First-principles data

Compound  Symmetry  System  Method  Net magnetic moment [μB per atom]
FeAsO4  I41/a  under an applied pressure of 6 GPa  r2SCAN+rVV10  0.83
Ni4PdMn  F-43m  moments at tetrahedral angles  r2SCAN  0.00